Computed values

Ge(110):H with one H per top Ge, etch step (*Ge)(*GeH)2GeCl + Cl2(g) → (*GeH)2GeCl2 + *GeCl (Cl2 breaking the Ge-Ge back bond), 1.36 nm² slab cell by r2SCAN+rVV10 (remark: not checked against measurements) => reaction energy relative to the separated reactants -2.19 eV
In-Zn-O in the amorphous phase (In:Zn at. ratio 1:3), O atom (bonded to 2 In and 2 Zn; 2.83 Å from the defect) at an O vacancy (charge 0; the missing O was bonded to 2 In and 2 Zn; nearest metals In at 1.5 Å, In at 2.0 Å, Zn at 2.5 Å, Zn at 2.9 Å and Zn at 3.0 Å) by LAK on r2SCAN geometries (remark: such values missed their lab check; a learned potential made the glass; includes a lasting rearrangement of the glass) => ¹⁷O C_Q -3.19 MHz
PtAl2 [Fm-3m], F trapped at a vacancy of Al by r2SCAN+rVV10 on rescaled r2SCAN geometries (remark: not checked against measurements; the lowest interstitial has a host atom off its site, which may take a high barrier to reach; in the undisturbed crystal it would dissolve less, bind to vacancies more strongly and perhaps move faster) => log₁₀(N_vac/N_host) for a trapped F fraction of 0.5 at T = 100 °C -6.1, log₁₀(N_vac/N_host) for a trapped F fraction of 0.5 at T = 400 °C -3.4, log₁₀(N_vac/N_host) for a trapped F fraction of 0.5 at T = 800 °C -2.2
Ag at the Mo(110)/bcc Ta(110) coincidence interface, 0.63 nm² of interface per solute atom, supercell with 9:8 surface cells, rotation angle 19.5°, in-plane strains in Ta of 1.1% and 1.1% by DFT (PBEsol) (remark: not checked against measurements; an idealized interface, with no sites tried inside the Ta; an atom of the conductor has entered the other material) => ΔE_seg for the most stable segregation site, bulk Mo substitutional reference (negative = attractive) -0.56 eV